Calculated properties

At the G0W0@ωB97X-D3(BJ)//ωB97X-D3(BJ) level, gaseous MoCl5(thf) (name: pentachloro(tetrahydrofuran)molybdenum) (remark: not checked against measurements) shows an IE of occupied level 31, numbered from the top with degenerate levels merged of 24.4 eV, an IE of occupied level 32, numbered from the top with degenerate levels merged of 24.5 eV, an IE of occupied level 33, numbered from the top with degenerate levels merged of 24.7 eV, an IE of occupied level 34, numbered from the top with degenerate levels merged of 25.4 eV, an IE of occupied level 35, numbered from the top with degenerate levels merged of 25.6 eV and an IE of occupied level 36, numbered from the top with degenerate levels merged of 33.1 eV.
According to G0W0@ωB97X-D3(BJ)//ωB97X-D3(BJ), gaseous Co(vtms)(CO)(NO) (name: carbonyl(nitrosyl)(vinyltrimethylsilane)cobalt) (remark: not checked against measurements; spin-contaminated) has an IE of occupied level 31, numbered from the top with degenerate levels merged of 19.1 eV, an IE of occupied level 32, numbered from the top with degenerate levels merged of 19.3 eV, an IE of occupied level 33, numbered from the top with degenerate levels merged of 20.6 eV, an IE of occupied level 34, numbered from the top with degenerate levels merged of 22.1 eV, an IE of occupied level 35, numbered from the top with degenerate levels merged of 22.2 eV and an IE of occupied level 36, numbered from the top with degenerate levels merged of 23.0 eV.
At the G0W0@ωB97X-D3(BJ)//ωB97X-D3(BJ) level, gaseous Ru(PhEt)(cod) (name: (1,5-cyclooctadiene)(ethylbenzene)ruthenium) (remark: not checked against measurements) shows an IE of occupied level 31, numbered from the top with degenerate levels merged of 25.0 eV and an IE of occupied level 32, numbered from the top with degenerate levels merged of 26.8 eV.